HSE06 gives a neutral As interstitial in AuAsTe in Pnma (24-atom cell, from the pure elements) (remark: doubtful: it includes the strain energy of another functional's geometry) a defect formation enthalpy ΔHf of 1.35 eV.
r²SCAN+D3(BJ) gives the (110) facet of ZrV4Ru5 in P4/mmm (t_film = 6.3 Å) a WF of 4.56 eV.
PBEsol gives Zr_Ti in HfTiInN in P-3m1 (on 1 of 8 sublattice sites) an electronic DOS in a window of about ±0.4 eV centered on the Fermi energy of 0.429 states/eV per atom.
r²SCAN predicts that neutral Li_i in Mn3TeO8 in P2 (calculated in a cell of 24 atoms) has an electronic DOS in a window of about ±0.4 eV centered on the Fermi energy of 0.180 states/eV per atom, a near-EF spin polarization of 98.46 %, a total spin moment per cell of 23 μ_B and a max. atomic spin moment ms of 3.474 μ_B.
r²SCAN predicts that a (110) film of MgHfZrAg (about 9 Å thick, with Au for the outermost Ag) has a WF of 3.77 eV.
HSE06 gives the (010) surface of Ca2RhGeSn in C2/m (6.6 Å film) a calculated Eg of 0.00 eV.
HSE06 predicts that the (010) facet of ordered Mg0.5Cd0.5O in Pmmn (t_film = 9.0 Å) has an ionization potential of 5.73 eV.
HSE06 gives the (110) surface of HfZr2Zn3 in P4/mmm (9.3 Å film) an electronic DOS in a window of about ±0.2 eV centered on the Fermi energy of 0.503 states/eV per atom.